Calculated properties

Q: What does DFT (r2SCAN) give for Cr at the Σ3 (111)[1-10] symmetric tilt grain boundary in fcc Cu (most stable site, one solute atom per 0.66 nm²)?
A: The smallest Cr-Cu spacing around the Cr solute is 2.56 angstrom, the Bader charge on the Cr solute atom is 0.75 e, the atomic magnetic moment of the Cr solute, Hirshfeld partitioning is 3.40 μ_B and the Voronoi volume of the Cr solute is 11.9 Å3.